Computed values

r²SCAN predicts that monoclinic CuNpSe2 (P21/c, no. 14) has a mean electron effective mass of 0.43 electron masses.

r2SCAN+rVV10 gives orthorhombic RbK3Br4 (Cmmm, no. 65) a mean electron effective mass of 0.39 electron masses.

r2SCAN+U predicts that Sc2CrF8 (C2/m) has a mean electron effective mass of 2.60 electron masses.

r²SCAN gives trigonal NaNpTaO6 (P-31c, no. 163) a mean electron effective mass of 18.00 electron masses.

r2SCAN+rVV10 gives orthorhombic C3H8ON2 (Fdd2, no. 43) a mean electron effective mass of 0.94 electron masses.

r²SCAN predicts that orthorhombic Mg2GaTaN4 (Pmn21, no. 31) has a mean electron effective mass of 1.30 electron masses.

r2SCAN+rVV10 predicts that monoclinic Rb3PmSb2Te6 (C2/m, no. 12) has a mean electron effective mass of 0.52 electron masses.

r²SCAN predicts that orthorhombic Hf3O3N2 (Cmcm, no. 63) has a mean electron effective mass of 1.20 electron masses.

r2SCAN+rVV10 gives monoclinic CuPuCl6 (C2/m, no. 12) a mean electron effective mass of 6.10 electron masses.

r²SCAN predicts that cubic Rb2NpZrO6 (Fm-3m, no. 225) has a mean electron effective mass of 3.30 electron masses.

r²SCAN gives Ra2OsO5(OH) (Cm) a mean electron effective mass of 2.20 electron masses.

r²SCAN gives trigonal RbKTeF6 (P3, no. 143) a mean electron effective mass of 3.10 electron masses.